DFT results

Crystal & Method & Frequency of the highest optical mode at Γ in the computed cell [cm⁻¹] \\
\hline
rock salt SnSe & rev-vdW-DF2 & 82.05 \\